Simulation summary

Formula  Space group  System  Method  Remark  Result  measured
stannite-type CuMn2InSe4  I-42m  -0.75% biaxial strain in the (001) plane  DFT-PBEsol  without LO-TO splitting  top optical phonon 238 cm⁻¹  -
PdPtTe₂O₆  P1̄  -  r²SCAN+rVV10  -  volume 15.3 Å³ per atom  -
V4FeW3  Im-3m  +3.6% shear strain between [110] and [001]  DFT-PBEsol  without LO-TO splitting  top optical phonon 329 cm⁻¹  -
TiCoSi  P6̄2m  -  DFT-PBEsol  -  lowest optical phonon at the zone centre (negative if imaginary) 98.15 cm⁻¹  -
In₂GaN₃  P3̄m1  -  DFT-PBEsol  doubtful  hole mass (harmonic mean over directions) 0.597 m_e  -
ScInF₆  Fm3̄m  -  DD-r²SCANH  -  theoretical smallest direct gap 12.25 eV  -
ZrNi₃Si₂  P6/mmm  -  DFT-PBEsol  -  density 7.019 g/cm³; mean distance to the nearest neighbour 2.395 Å; lattice constant a 4.946 Å; lattice constant c 3.613 Å; mean distance from the Ni site to its 8 nearest neighbours 2.388 Å  -
MgTeO4  I-4  -  HISS  -  lowest optical phonon at the zone centre (negative if imaginary) 78.62 cm⁻¹  -
Fr₂PIBr₄  I4mm  -  PET-MAD-S 1.6 (machine-learned potential)  -  bulk modulus 13 GPa  -
V₃Pd₄  P6/mmm  -  DFT-r2SCAN  -  energy of formation -0.17 eV per atom  -
LaAuZnGa2  I-4m2  on the lattice of LaCuZnGa2  DFT-PBEsol  without LO-TO splitting  top optical phonon 263 cm⁻¹  -
ZrNiAuAl  P-3m1  -  EAM (force field)  without LO-TO splitting  top optical phonon 264 cm⁻¹  -
Nb₂Co₃Cu  R3̄m  -  DFT-r2SCAN  doubtful: the cells may be in different spin or electronic states, so their differences needn't come from the stated change; without LO-TO splitting  top optical phonon 381 cm⁻¹  -
manganese disulphide  R3̄m  -  rev-vdW-DF2+SOC  -  density of states within about 0.4 eV of the Fermi level 0.407 states/eV per atom; largest spin moment on one atom 2.854 μB; largest orbital moment on one atom, in size 0.002 μB  MnS2 (Pa-3): ordered moment = 5 μB (for Mn, 4.2 K)
Ca₂HfZrGe₂O₁₀  P1̄  -  DFT-HSE06  doubtful: the cells may differ in a second way, such as a distortion that only some of them made, so their differences needn't come from the stated change  density 5.109 g/cm³  -
ScGa₂N₃  Imm2  fixed ScIn₂N₃ cell  MS2  -  theoretical smallest direct gap 1.454 eV  -